[DFT-r2SCAN] ordered Rb2Zr0.5Ti0.5P2 [I222]: hole effective mass mh* harmonically averaged over directions = 0.452 mₑ, Voigt–Reuss–Hill shear modulus = 8.89 GPa, E_VRH = 23.75 GPa, Poisson's ratio (Voigt–Reuss–Hill average) = 0.336, isotropic aggregate VP = 3.459 km/s
[DFT-PBEsol] GdSnO [P4/nmm]: ΔHf = -2.2 eV atom⁻¹
[WC] PdCoCu4 [Pmmm]: density of states N(E) averaged over approximately EF ± 0.2 eV = 0.819 states/eV per atom, DOS spin polarization near EF = -56.60 %, maximum spin magnetic moment on a single atom = 1.585 μB
[DFT (LDA)] Li3AgLu4S8 [P-3m1]: ΔHf = -1.8 eV atom⁻¹
[DFT (LDA)] NbSn3S2Se6 [P2/m], -1.5% axial strain in the [001] direction: density of states N(E) averaged over approximately EF ± 0.4 eV = 0.284 states/eV per atom
[DFT-r2SCAN] CsCl-type NpAs: density of states N(E) averaged over approximately EF ± 0.2 eV = 0.869 states/eV per atom, average Fermi velocity = 3.325 10⁵ m/s, DOS spin polarization near EF = 94.50 %, maximum spin magnetic moment on a single atom = 3.756 μB; vs experiment: NpAs (Fm-3m): ordered moment 2.5 μB (for Np, 4.2 K)
[MACE-MPA-0 (machine-learned potential)] Ti6Co5Cu [Immm]: bulk modulus B = 156 GPa
[DFT-r2SCAN] TiCo7 [Fm-3m], (001)-plane biaxial strain: -1.5% (remark: doubtful): density of states N(E) averaged over approximately EF ± 0.2 eV = 0.656 states/eV per atom, DOS spin polarization near EF = -75.62 %, maximum spin magnetic moment on a single atom = 2.081 μB
[DFT (LDA)] ordered Hf0.25Zr0.75Si2 [P-1]: density of states N(E) averaged over approximately EF ± 0.4 eV = 0.277 states/eV per atom
[vdW-DF-cx] ordered AlTe0.5Se0.5 [P-3m1]: ΔHf = -0.5 eV atom⁻¹
[DFT-PBEsol] ordered Mg0.5Hg0.25Zn0.25S [Cm], biaxially strained by +3% in the (010) plane, cell otherwise fixed: median optical transition energy = 5.505 eV, elastic strain energy = 16.22 meV atom⁻¹, mean in-plane normal stress in the tension-positive convention = 3.833 GPa
[DFT-r2SCAN] CoNi3Cu4 [R3m]: magnetization M = 0.4 Bohr magnetons per atom